First-principles data

Si–O bond cleavage in SiF3-OSiH3 (a cluster model of SiO2) by H3PO4 in aqueous solution, 2 extra explicit H2O, [etchant] = 1 M, associative pathway
functional: LC-ωPBE-D3(BJ)/SMD//B3LYP-D4
remark: this method missed its lab check
ΔG of the reactant complex vs. separated reactants (25 °C): 24.9 kJ mol⁻¹
Gibbs free energy at 25 °C of adduct intermediate Int1 referenced to the infinitely separated reactants: 8.6 kJ mol⁻¹
relative free energy of TS2 at 25 °C (Si-O bond formation, separated reactants taken as zero): 41.5 kJ mol⁻¹
free energy of intermediate 2 (an adduct) with respect to the isolated reactants at 25 °C: 18.2 kJ mol⁻¹
Gibbs energy ΔG at 25 °C of the third intermediate (an adduct) referenced to infinitely separated reactants: 19.7 kJ mol⁻¹
G(TS4) − G(separated reactants) for H transfer at 25 °C: 35.3 kJ mol⁻¹

a rearranged form of bare β-Si3N4(0001), after adsorbing 18.7 H per nm², 1.50 nm² cell
functional: r²SCAN+rVV10
remark: a rebuilt layer, which a real surface needn't reach
vacuum-level shift ΔE_vac from the unmodified surface, with the slab-interior potential as reference: -1.25 eV

InP (F-43m), Si substituting for P at the In core of a 90° Shockley partial, Burgers vector 1/6⟨112⟩, line along ⟨110⟩, glide plane (111), core structure: glide set, with the double-period reconstruction, one defect per 16.7 Å of line
functional: HSE06 on r²SCAN geometries
remark: the same calculation in r2SCAN missed its lab check in Si; includes the potential of a charged line, which depends on the cell
Eb to the dislocation (Eb > 0 attractive), EF − E_VBM = 0.82 eV: 0.80 eV
Eb to the dislocation (Eb > 0 attractive), EF − E_VBM = 1.35 eV: 0.26 eV

reaction Ni(iPr-dad)2* → Ni(iPr-dad)* + iPr-dad* on Ni/Si-terminated NiSi(111) precovered with 3.9 Cl per nm², 1.54 nm² cell, iPr-dad: 1,4-diisopropyl-1,4-diazabutadiene
functional: r²SCAN+rVV10//rev-vdW-DF2
remark: the same calculation in rev-vdW-DF2 missed its lab check on clean surfaces' barriers; the search may have missed a lower arrangement of the layer; the clean surface's value is doubtful; it binds differently on the clean surface
transition-state destabilization relative to the clean surface, both energies referenced to the gas (positive = less stable): 1.88 eV

the gas-phase silylation Ir(hfac)(CO)2 + SiH4 → Ir(SiH3)(CO)2 + Hhfac, Hhfac: hexafluoroacetylacetone (enol), hfac: hexafluoroacetylacetonate
functional: PW6B95-D3(BJ)//ωB97X-D3(BJ)
remark: not checked against measurements
reaction enthalpy ΔHr (298 K): 128.7 kJ mol⁻¹

wurtzite GaN (P63mc), B on Ga's site next to interstitial Li, charge +1, Cs symmetry, local vibrational mode: the 8th highest of 9, in a phonon gap
functional: DFT (r2SCAN)
remark: its lab check passed, but had no case like this
change in harmonic vibrational wavenumber on substituting ⁶Li for ⁷Li in the defect: 7.3 cm⁻¹
harmonic vibrational frequency shift on substituting ¹⁰B for the defect's ¹¹B: 4.2 cm⁻¹
Δω_harm (¹⁴N → ¹⁵N at an N site 1.79 Å from the defect B): -2.8 cm⁻¹

amorphous 2:1:2 indium-gallium-zinc oxide, Zn atom (with a share of the trapped electrons; neighbours O at 1.97, 2.03 and 2.11 Å; nearest metal In at 2.71 Å; 2.46 Å from the defect) at an O vacancy holding one H (charge -1; as H on metal; the missing O was bonded to 1 Ga and 3 Zn; nearest metals Zn at 1.7 Å, Ga at 2.1 Å, Zn at 2.5 Å, Zn at 2.8 Å and In at 2.8 Å)
functional: LAK on r²SCAN geometries
remark: such values missed their lab check; a learned potential made the glass; it may ionize in a larger cell; metals trap two of the electrons, and in HSE06 such forms are almost never as stable as charge +1
electric quadrupole interaction constant C_Q(⁶⁷Zn): 35.1 MHz
ηQ: 0.38

amorphous In-Zn oxide (In:Zn = 1:2), Zn atom (bonded to 4 O; 3.49 Å from the defect) at interstitial H (charge -1; as H on metal; nearest metals Zn at 1.7 Å, Zn at 1.7 Å, Zn at 2.6 Å, Zn at 2.7 Å and Zn at 2.9 Å)
functional: DFT (r2SCAN)
remark: not checked against measurements; a learned potential made the glass; usually not the lowest form at this charge; includes a lasting rearrangement of the glass; without the cell's charged background, about 0.2 eV higher per unit of positive charge; with the core hole its sign may differ
Zn 1s BE shift (initial state only) vs. mean Zn BE of the defect-free film: -0.11 eV
change in the atom's initial-state Zn 1s binding energy on introducing the defect: 0.05 eV

(110)-oriented silicon with hydrogen surface termination outside the reaction site, band of the Si-H stretch of SiH bonded to three Si (4 modes per cell) beside the reacting site before the step GaCl3(g) → GaCl2* + Cl* (at two bonded surface atoms (bare Si and bare Si)), in-plane cell area of 1.3 nm²
functional: r²SCAN+rVV10
remark: not checked against measurements
out-of-plane IR intensity per cell: 38 km/mol

SiO2 (P4_2/mnm), rutile-type, [001] uniaxial tension, all other stress components relaxed
functional: RPBE
remark: the same calculation in r2SCAN missed its lab check; in r2SCAN an instability sets in before the peak
ideal tensile strength σ_ideal at the first Cauchy stress maximum: 54.8 GPa

wet-etch step in which aqueous HF2⁻ breaks the Si-O bond of the SiO2 cluster model Si(OSiH3)(OH)2-OSiH3, no extra explicit H2O, [etchant] = 1 M, associative mechanism
functional: PBE0-D3(BJ)/SMD//B3LYP-D4
remark: this method missed its lab check; the change with temperature is unreliable; with so few waters the barrier may be far off
base-10 logarithm of the per-bond Eyring rate in s⁻¹ at 80 °C and an etchant concentration of 1 mol L⁻¹: 6.0

corundum (Al2O3), N-Cu pair (N_O–Cu_i), charge -1, spin 1/2, about C1 symmetry, nucleus: O with 4 Al at 1.87 to 1.99 Å, 1.91 Å from the atom with the most spin
functional: r²SCAN on HSE06 geometries
remark: this charge is never the stable one
¹⁷O CQ: 2.74 MHz
integrated spin magnetization in the atom's Voronoi volume: 0.013 electrons